Simulation summary

| formula | symmetry | functional | result |
|---|---|---|---|
| Na₃UCl₇ | P1, triclinic | r²SCAN+U | total magnetic moment per atom 0.18 Bohr magnetons per atom |
| Y₂O₂(CO₃) | Ama2, orthorhombic | HSE06 | calculated minimum direct band gap 6.17 eV; calculated fundamental gap including spin–orbit effects 6.17 eV |